First-principles data

According to LDA, a 6-layer stack of WSe2 in AbA BcB AbA CaC AbA BcB stacking (sites lettered from the bottom, anions in capitals) (remark: not checked against measurements) has a lattice constant a (taken from the isolated layer and kept fixed) of 3.252 Å, an electrostatic potential jump from the vacuum below to the vacuum above of -68.3 mV and an out-of-plane 2D polarization (positive upward) of -0.605 pC/m.
According to r2SCAN+rVV10, MoSSe bilayer undergoing AbA BcB → AbA CaC interlayer sliding, layers S-Mo-Se (lower) and Se-Mo-S (upper) counted from the bottom (biaxially strained by -4%, stacking written from the bottom layer up, anion sites capitalized) (remark: not checked against measurements) has an in-plane lattice constant held at that of the equally strained single layer of 3.106 Å, an absolute electrostatic potential step across an isolated MoSSe layer on this lattice of 0.776 V, a Δ(V_vac,top − V_vac,bottom) of 43.8 mV, an out-of-plane 2D switchable polarisation (magnitude of ΔP_z/2) of 0.194 pC/m, an energy per unit area required to separate the layers of 22.29 meV/Å² and a sliding activation barrier E_a of 10.81 meV per unit cell.
According to optB86b-vdW, a bilayer of HfSSe (Se-Hf-S from the bottom) on HfS2 sliding from AbC AcB to AbC BaC stacking (sites lettered from the bottom, anions in capitals, strained to a common lattice) (remark: not checked against measurements) has a lattice constant of 3.640 Å, a Δ(V_vac,top − V_vac,bottom) of -124.0 mV and an out-of-plane 2D switchable polarisation (magnitude of ΔP_z/2) of 0.549 pC/m.
At the optB86b-vdW level, 4L GaS (AbbA/BccB/CbbC/BaaB) (anion positions in capital letters, lowest atomic plane first) (remark: not checked against measurements) shows a lattice constant a (taken from the isolated layer and kept fixed) of 3.592 Å, an electrostatic potential jump from the vacuum below to the vacuum above of -30.4 mV and an out-of-plane 2D polarization (positive upward) of -0.269 pC/m.
At the r2SCAN+rVV10 level, a bilayer of WSSe (S-W-Se from the bottom) on WSSe (Se-W-S from the bottom) sliding from AbA BcB to AbA CaC stacking (at -2% biaxial strain, sites lettered from the bottom, anions in capitals) (remark: not checked against measurements) shows an in-plane lattice constant held at that of the equally strained single layer of 3.172 Å, an absolute electrostatic potential step across an isolated WSSe layer on this lattice of 0.736 V, a Δ(V_vac,top − V_vac,bottom) of 116.3 mV, an out-of-plane 2D switchable polarisation (magnitude of ΔP_z/2) of 0.515 pC/m, an energy per unit area required to separate the layers of 22.18 meV/Å² and a sliding activation barrier E_a of 13.99 meV per unit cell.
At the LDA level, a bilayer of α-In2Se3-type In2S3, top layer fourfold side down and bottom layer fourfold side up, sliding from AcBbA BcCaB to AcBbA CaAbC stacking (biaxially strained by -2%, stacking written from the bottom layer up, anion sites capitalized) (remark: not checked against measurements; a layer's own planes slip at some shifts, so it may keep its form only by symmetry) shows an in-plane lattice constant held at that of the equally strained single layer of 3.748 Å, a Δ(V_vac,top − V_vac,bottom) of 3.8 mV, an out-of-plane 2D switchable polarisation (magnitude of ΔP_z/2) of 0.017 pC/m and a maximum lateral force per unit area during interlayer sliding of 339 MPa.
According to optB86b-vdW, an antiparallel MgBr2 bilayer undergoing an interlayer translation from the AbC AcB to the AbC BaC registry (anion positions in capital letters, lowest atomic plane first) (remark: not checked against measurements) has a lattice constant a (taken from the isolated layer and kept fixed) of 3.826 Å, a Δ(V_vac,top − V_vac,bottom) of 4.3 mV, an out-of-plane 2D switchable polarisation (magnitude of ΔP_z/2) of 0.019 pC/m, a monolayer 2D elastic constant C11 of 37.4 N/m and a monolayer 2D elastic constant C12 of 9.3 N/m.
According to optB86b-vdW, a bilayer of GaSe-type GaInS2 (S-Ga-In-S from the bottom) on SnSe2 sliding from AbC AccA to AbC BaaB stacking (sites lettered from the bottom, anions in capitals, strained to a common lattice) (remark: not checked against measurements) has a lattice constant of 3.774 Å, a Δ(V_vac,top − V_vac,bottom) of -56.6 mV and an out-of-plane 2D switchable polarisation (magnitude of ΔP_z/2) of 0.250 pC/m.
At the r2SCAN+rVV10 level, Ga2SSe (GaSe structure) bilayer, layers ordered Se-Ga-Ga-S then S-Ga-Ga-Se going up, under AbbA BccB → AbbA CaaC sliding (anion positions in capital letters, lowest atomic plane first) (remark: not checked against measurements) shows a lattice constant a (taken from the isolated layer and kept fixed) of 3.664 Å, a magnitude of the electrostatic potential step across a lone GaSe-type Ga2SSe layer on this lattice of 0.216 V, a Δ(V_vac,top − V_vac,bottom) of 7.2 mV, an out-of-plane 2D switchable polarisation (magnitude of ΔP_z/2) of 0.032 pC/m, an energy per unit area required to separate the layers of 15.08 meV/Å² and a sliding activation barrier E_a of 15.24 meV per unit cell.
At the LDA level, an antiparallel bilayer of CdI2-type ZnCl2 sliding from AbC AcB to AbC BaC stacking (sites lettered from the bottom, anions in capitals) (remark: not checked against measurements) shows a lattice constant a (taken from the isolated layer and kept fixed) of 3.465 Å, a Δ(V_vac,top − V_vac,bottom) of -3.1 mV, an out-of-plane 2D switchable polarisation (magnitude of ΔP_z/2) of 0.014 pC/m, a sliding activation barrier E_a of 8.45 meV per unit cell, a lateral sliding barrier divided by the in-plane cell area of 0.812 meV/Å² and a maximum lateral force per unit area during interlayer sliding of 206 MPa.
At the optB86b-vdW level, a SnSSe (S-Sn-Se from the bottom) on SnS2 bilayer sliding from AbC AbC to AbC BcA stacking (stacking notation starts at the bottom, capitals mark anions, common in-plane lattice imposed on the layers) (remark: not checked against measurements) shows a lattice constant of 3.709 Å, a Δ(V_vac,top − V_vac,bottom) of -0.7 mV and an out-of-plane 2D switchable polarisation (magnitude of ΔP_z/2) of 0.003 pC/m.
At the LDA level, bilayer Al2Se3 in the α-In2Se3 structure, fourfold sides pointing away from the interface, on the sliding path from AbBcA BaCcB to AbBcA CbAaC stacking (anion positions in capital letters, lowest atomic plane first) (remark: not checked against measurements) shows a lattice constant a (taken from the isolated layer and kept fixed) of 3.711 Å, a Δ(V_vac,top − V_vac,bottom) of -58.6 mV, an out-of-plane 2D switchable polarisation (magnitude of ΔP_z/2) of 0.259 pC/m, a maximum lateral force per unit area during interlayer sliding of 278 MPa, a monolayer 2D elastic constant C11 of 102.8 N/m and a monolayer 2D elastic constant C12 of 31.6 N/m.
According to LDA, AlInSeTe2 monolayer (α-In2Se3 type, Te-Al-Se-In-Te bottom to top) (relaxed from polar initial positions, fourfold metal on the lower side, sixfold on the upper) (remark: not checked against measurements) has a lattice constant of 4.114 Å, a height difference h between the uppermost and lowermost atomic planes of 6.65 Å, a vertical position of the middle anion relative to the mean of the two metal heights (positive up) of 0.343 Å, an out-of-plane 2D polarization (positive upward) of -9.59 pC/m and a step in the planar-averaged electrostatic potential, upper vacuum minus lower of -1.083 V.
At the LDA level, a SnSSe (Se-Sn-S from the bottom) on ZrSe2 bilayer sliding from AbC AbC to AbC BcA stacking (stacking notation starts at the bottom, capitals mark anions, common in-plane lattice imposed on the layers) (remark: not checked against measurements) shows a lattice constant of 3.702 Å.
At the GGA-PBEsol level, an α-In2Se3-type In2SeTe2 monolayer ordered Te-In-Se-In-Te upward (relaxed from polar initial positions, fourfold metal on the lower side, sixfold on the upper) (remark: not checked against measurements) shows a lattice constant of 4.251 Å, a height difference h between the uppermost and lowermost atomic planes of 6.97 Å, a vertical position of the middle anion relative to the mean of the two metal heights (positive up) of 0.472 Å, an out-of-plane 2D polarization (positive upward) of -9.02 pC/m and a step in the planar-averaged electrostatic potential, upper vacuum minus lower of -1.019 V.
According to LDA, an antiparallel bilayer of CdI2-type ZnBr2 on HfSe2 sliding from AbC AcB to AbC BaC stacking (stacking notation starts at the bottom, capitals mark anions, common in-plane lattice imposed on the layers) (remark: not checked against measurements) has a lattice constant of 3.666 Å, a Δ(V_vac,top − V_vac,bottom) of -105.2 mV, an out-of-plane 2D switchable polarisation (magnitude of ΔP_z/2) of 0.466 pC/m, a sliding energy barrier from AbC AcB stacking of 19.18 meV per unit cell, an area-normalised sliding barrier from the AbC AcB stacking of 1.648 meV/Å² and a sliding energy barrier from AbC BaC stacking of 5.95 meV per unit cell.
At the LDA level, a parallel bilayer of GaSe-type AlSe on PtSe2 sliding from AbC AbbA to AbC BccB stacking (stacking notation starts at the bottom, capitals mark anions, common in-plane lattice imposed on the layers) (remark: not checked against measurements) shows a lattice constant of 3.687 Å, a Δ(V_vac,top − V_vac,bottom) of -150.5 mV, an out-of-plane 2D switchable polarisation (magnitude of ΔP_z/2) of 0.666 pC/m, an interlayer sliding barrier for sliding away from AbC AbbA stacking of 18.70 meV per unit cell, an areal sliding barrier from AbC AbbA stacking of 1.589 meV/Å² and an interlayer sliding barrier for sliding away from AbC BccB stacking of 14.90 meV per unit cell.
At the LDA level, a 5-layer MoSe2 film with layer sequence AbA CaC AbA BcB CaC (anion positions in capital letters, lowest atomic plane first) (remark: not checked against measurements) shows a lattice constant a (taken from the isolated layer and kept fixed) of 3.244 Å, an electrostatic potential jump from the vacuum below to the vacuum above of -137.1 mV and an out-of-plane 2D polarization (positive upward) of -1.214 pC/m.